Computed values

1. AlAs (space group F-43m), under a constant hydrostatic tension of 2 GPa, in tension along [100], other stresses relaxed, stress and strain counted from the hydrostatic state: r2SCAN meta-GGA H(ε = 1%) − H(ε = 0) in tension 0.6 meV per atom, H(ε = 2.5%) − H(ε = 0) in tension 3.8 meV per atom, H(ε = 5%) − H(ε = 0) in tension 15.3 meV per atom, H(ε = 7.5%) − H(ε = 0) in tension 34.9 meV per atom, H(ε = 10%) − H(ε = 0) in tension 62.7 meV per atom, H(ε = 12.5%) − H(ε = 0) in tension 98.4 meV per atom